DFT results

Ta2N (space group P-31m), Ru migration by the vacancy mechanism, on Ta's site, paired with a vacancy of Ta, rich limits set by the pure elements or spontaneous vacancies, ignoring other compounds / r2SCAN (remark: this method missed its lab check; diffusion in real samples may be far faster) / activation energy for diffusion including vacancy formation in the tantalum-rich limit 5.37 eV / activation energy for diffusion including vacancy formation in the nitrogen-rich limit 3.83 eV
MoSi2 (space group I4/mmm), Au migration by the vacancy mechanism, on Si's site, paired with a vacancy of Si, rich limits set by the pure elements or spontaneous vacancies, ignoring other compounds / r2SCAN (remark: this method missed its lab check; may not be converged with the cell's size; diffusion in real samples may be far faster) / activation energy for diffusion including vacancy formation in the molybdenum-rich limit 2.66 eV / activation energy for diffusion including vacancy formation in the silicon-rich limit 3.36 eV
Ti (space group P63/mmc, no. 194), Mo diffusion via vacancies, substitutional on the Ti site, paired with V_Ti / r2SCAN (remark: this method missed its lab check on differences between solutes; a lower path may be missing) / E_a for diffusion, equilibrium c_v 2.58 eV / activation energy of diffusion at a fixed vacancy concentration 0.24 eV
AlNi (space group Pm-3m, no. 221), Na diffusion via vacancies, substitutional on the Al site, paired with an Al vacancy, chemical potentials limited by the elemental phases or spontaneous vacancy formation, competing compounds neglected / r2SCAN (remark: this method missed its lab check; an upper bound; diffusion in real samples may be far faster) / activation energy for diffusion including vacancy formation in the nickel-rich limit 2.93 eV / activation energy for diffusion including vacancy formation in the aluminum-rich limit 3.99 eV
Si2Ti (space group Fddd, no. 70), Pt diffusion via vacancies, Si sublattice, paired with V_Si, lattice parameters a < b < c, rich limits at the elemental references or the onset of spontaneous vacancy formation, other compounds not considered / optB86b-vdW on r2SCAN geometries (remark: the same calculation in r2SCAN missed its lab check; an upper bound; diffusion in real samples may be far faster) / activation energy for diffusion including vacancy formation in the titanium-rich limit 1.94 eV / activation energy for diffusion including vacancy formation in the silicon-rich limit 2.76 eV
NNb (space group P-6m2, no. 187), Si diffusion via vacancies, substitutional on the Nb site, paired with a Nb vacancy, chemical potentials limited by the elemental phases or spontaneous vacancy formation, competing compounds neglected / RPBE on r2SCAN geometries (remark: the same calculation in r2SCAN missed its lab check; diffusion in real samples may be far faster) / activation energy for diffusion including vacancy formation in the niobium-rich limit 4.96 eV / activation energy for diffusion including vacancy formation in the nitrogen-rich limit 3.05 eV
Ta (space group Im-3m, no. 229), Ti diffusion via vacancies, substitutional on the Ta site, paired with V_Ta / r2SCAN (remark: this method missed its lab check on differences between solutes) / E_a for diffusion, equilibrium c_v 3.78 eV / activation energy of diffusion at a fixed vacancy concentration 0.62 eV
NTi (space group Fm-3m, no. 225), Co diffusion via vacancies, substitutional on the Ti site, paired with a Ti vacancy, chemical potentials limited by the elemental phases or spontaneous vacancy formation, competing compounds neglected / optB86b-vdW on r2SCAN geometries (remark: the same calculation in r2SCAN missed its lab check; diffusion in real samples may be far faster) / activation energy for diffusion including vacancy formation in the titanium-rich limit 5.53 eV / activation energy for diffusion including vacancy formation in the nitrogen-rich limit 3.01 eV
B2Ti (space group P6/mmm, no. 191), Si diffusion via vacancies, substitutional on the Ti site, paired with a Ti vacancy, chemical potentials limited by the elemental phases or spontaneous vacancy formation, competing compounds neglected / PBEsol on r2SCAN geometries (remark: the same calculation in r2SCAN missed its lab check; may not be converged with the cell's size; an upper bound; diffusion in real samples may be far faster) / activation energy for diffusion including vacancy formation in the titanium-rich limit 10.03 eV / activation energy for diffusion including vacancy formation in the boron-rich limit 6.64 eV
HfN (space group Fm-3m, no. 225), Pt diffusion via vacancies, substitutional on the N site, paired with a N vacancy, chemical potentials limited by the elemental phases or spontaneous vacancy formation, competing compounds neglected / optB86b-vdW on r2SCAN geometries (remark: the same calculation in r2SCAN missed its lab check; diffusion in real samples may be far faster) / activation energy for diffusion including vacancy formation in the hafnium-rich limit 3.32 eV / activation energy for diffusion including vacancy formation in the nitrogen-rich limit 4.97 eV
NiSi (space group Pnma, no. 62), Ti diffusion via vacancies, substitutional on the Ni site, paired with a Ni vacancy, b < a < c setting, chemical potentials limited by the elemental phases or spontaneous vacancy formation, competing compounds neglected / RPBE on r2SCAN geometries (remark: the same calculation in r2SCAN missed its lab check; an upper bound; diffusion in real samples may be far faster) / activation energy for diffusion including vacancy formation in the nickel-rich limit 3.62 eV / activation energy for diffusion including vacancy formation in the silicon-rich limit 2.70 eV
Nb4N3 (space group I4/mmm), Ru migration by the vacancy mechanism, on Nb's site, paired with a vacancy of Nb, rich limits set by the pure elements or spontaneous vacancies, ignoring other compounds / PBEsol on r2SCAN geometries (remark: the same calculation in r2SCAN missed its lab check; diffusion in real samples may be far faster) / activation energy for diffusion including vacancy formation in the niobium-rich limit 5.30 eV / activation energy for diffusion including vacancy formation in the nitrogen-rich limit 3.26 eV